| crystal | system | functional | remark | center of gravity of the zirconium d level in the conduction band referenced to the valence band maximum [eV] | bottom of the Zr d level in the conduction band, measured from the valence band maximum [eV] | Zr d-level top in the CB (relative to VBM) [eV] | electron occupancy of the resonant Zr d level in the CB [%] | Zr character of the Zr d level in the conduction band [%] |
|---|---|---|---|---|---|---|---|---|
| P6₃mc phase of ZnO with 1.39% of its zinc atoms replaced by zirconium (5.9×10²⁰ cm⁻³) | neutral dopants on a regular lattice, r2SCAN cell of the dopant-free crystal, SOC off | DFT-r2SCAN | not checked against measurements | 4.05 | 4.02 | 4.16 | 0.0 | 66 |